DFT results

Ba4Y3AgAl4O15 [P63mc]
functional: Boltzmann equation in r2SCAN
relative coherence contribution to the lattice thermal conductivity at 300 K (r2SCAN): 47 %
max-to-min anisotropy ratio of the phonon thermal conductivity at 300 K from r²SCAN BTE calculations: 1.24
κ<sub>lat</sub> along the lowest-conductivity axis (T = 300 K, BTE, r²SCAN): 1.09 W/(m·K)
mean relative phonon linewidth at 300 K (r2SCAN): 3.4 %
κ<sub>l</sub>,avg (300 K, phonon BTE, r2SCAN): 1.17 W/(m·K)

TaHfKRbON<sub>3</sub> [Pbca]
functional: Boltzmann equation in r2SCAN
relative coherence contribution to the lattice thermal conductivity at 300 K (r2SCAN): 56 %
max-to-min anisotropy ratio of the phonon thermal conductivity at 300 K from r²SCAN BTE calculations: 1.17
κ<sub>lat</sub> along the lowest-conductivity axis (T = 300 K, BTE, r²SCAN): 0.77 W/(m·K)
mean relative phonon linewidth at 300 K (r2SCAN): 6.4 %
κ<sub>l</sub>,avg (300 K, phonon BTE, r2SCAN): 0.85 W/(m·K)